bare Cu2O (111) substrate, Si atom (in H8NSi3; bonded to 3 H and N) of reacted trisilylamine (split into H8NSi3 (on Cu and O) and H (on Cu)), coverage = 0.81/nm2 by r2SCAN+rVV10 (remark: another termination may be more stable; the surface is metastable, as it has a lower form; other products may be lower) => length of the shortest silicon–hydrogen bond 1.47 Å, Si-H bond length (max) 1.54 Å, d(Si–N) 1.74 Å, z − z(top heavy atom of the adsorbate-free surface) 1.7 Å
MgO(111) after surface hydroxylation, with 13.1 OH/nm² in bridging positions, Si atom (in SiH2; bonded to 2 H, and to 2 O of the surface) of reacted SiH2Cl2 (split into SiH2 (on O) and 2 × Cl (with no bond to the surface)), coverage = 1.09/nm2 by r2SCAN+rVV10 (remark: other products may be lower) => length of the shortest silicon–hydrogen bond 1.46 Å, Si-H bond length (max) 1.47 Å, Si(adsorbate)-O(surface) bond distance 1.69 Å, z − z(top heavy atom of the adsorbate-free surface) 1.5 Å
clean Si0.5Ge0.5(100)-p(2×2) with buckled dimers, Si atom (in SiH3; bonded to 3 H, and to Ge of the surface) of reacted Si2H6 (split into SiH3 (on Si) and SiH3 (on Ge)), coverage = 0.82/nm2 by r2SCAN+rVV10 (remark: one random arrangement of the alloy; other products may be lower) => length of the shortest silicon–hydrogen bond 1.48 Å, Si-H bond length (max) 1.49 Å, Si(adsorbate)-Ge(surface) bond distance 2.37 Å, z − z(top heavy atom of the adsorbate-free surface) 1.7 Å
bare (110) surface of rutile TiO2, Si atom (in SiH3; bonded to 3 H, and to O of the surface) of the adsorbed product of the step SiH3(NiPr2) → SiH3* + NiPr2*, coverage = 0.87/nm2 by r2SCAN+rVV10 (remark: the product may have lower forms) => length of the shortest silicon–hydrogen bond 1.48 Å, Si-H bond length (max) 1.51 Å, Si(adsorbate)-O(surface) bond distance 1.64 Å, z − z(top heavy atom of the adsorbate-free surface) 1.3 Å